Within PET-OMat-S (machine-learned potential), monoclinic Ge₂BiSbTe₅(010) in Cm (slab thickness = 9.2 Å) is found to have a surface energy of 0.14 J/m2.
Within DFT (PBEsol), a neutral Co-on-Al antisite (CoAl) (next to 6 Al and 4 Co) in monoclinic Al₈Co₄Hf in C2/m (26-atom cell, μi = μi(pure element)) is found to have a formation energy of 0.46 eV.
Within DFT (PBEsol), a neutral C vacancy defect (VC) in fully lithiated graphite (LiC₆) (-3% biaxial (0001) strain, 42-atom supercell, C-rich conditions) is found to have a formation energy of 4.56 eV.
Within PBE+D3(BJ), a 2D form of monoclinic TiZrSe₃Te in Pm (1-layer) is found to have a formation energy of -0.98 eV/atom.
Within revPBE+D3(BJ), the (11-20) surface of Mg3STe2 in P-3m1 (10.0 Å film) is found to have an electron affinity of 3.95 eV.
Within DFT (PBEsol), the (010) surface of Hg2SSe in Cm (8.5 Å film) is found to have an ionization energy of 5.55 eV.
Within DFT (PBE), Zn substituting for Al in B20 PtAl in P213 (1 in 16) is found to have a substitution energy of 1.25 eV.
Within BLYP, the (11-20) surface plane of rhombohedral sodium yttrium sulfide (NaYS₂) in R-3m (slab thickness = 6.0 Å) is found to have a calculated smallest direct gap of 1.563 eV.